DFT results

When the reaction O-H* + Mo(NtBu)2(NMe2)2 → O-Mo(NtBu)(NHtBu)(NMe2)2* (Mo(NtBu)2(NMe2)2 = bis(tert-butylimido)bis(dimethylamido)molybdenum) on methylated amorphous SiO₂ with 2.8 × 10¹⁴ Si-CH₃/cm² and 1.4 × 10¹⁴ OH/cm² (SiOCH model) (1.45 nm² of surface per supercell) is calculated with r²SCAN+rVV10 (remark: this method missed its lab check on barriers; one patch of a glass that a learned potential made; the slab may have a lower form), the activation barrier (from the adsorbed state) is 0.38 eV and the transition-state energy (relative to the separated reactants) is -0.69 eV.
When the reaction Si3H8(g) + H* → Si2H5* + SiH4(g) (exchange with a surface group; the molecule's Si atom gives one of its own H atoms to the leaving group, and takes the surface's) at a surface Si atom on Si(001)-(2×1):H (slab model with a 2.36 nm² lateral cell) is calculated with RPBE//r²SCAN+rVV10 (remark: not checked against measurements), the activation barrier (from the adsorbed state) is 1.71 eV, the transition-state energy (relative to the separated reactants) is 2.14 eV, the reverse barrier (from the adsorbed products) is 1.81 eV and the overall barrier (largest rise from any state to a later one, desorption included) is 2.14 eV.